Computed values

Within rev-vdW-DF2, Ni2OSBr2 in Pmm2 (at 1.5 GPa) is found to have a volume of 17.7 Å³/atom.
Within PBEsol, RuBiO$_{3}$ in R3c ((11-20)-plane biaxial strain: +2%) is found to have a volume of 12.0 Å³/atom.